Simulation summary

NaCs2SbCl6 double perovskite by PBEsol → a-axis length 10.72 Å, mass per unit volume 3.364 g/cm3, mean distance to the closest neighbouring atom 2.873 Å [experimental value: a = 10.77 Å (cubic, powder X-ray diffraction)]